PBE gives Pd₃PtGe₂Si₂ (No. 6) (remark: doubtful: it includes the strain energy of another functional's geometry) a mixing enthalpy with respect to Pmn21 Pt₂GeSi and Pmn21 Pd₂GeSi of -3.254 meV per atom.